r²SCAN+rVV10 gives TlCd2AuTe3 (Cmcm) a formation enthalpy of -0.33 eV atom⁻¹.
r2SCAN predicts that Hf3Ir3PbBi2 (Imm2) has a calculated band gap of 0.00 eV.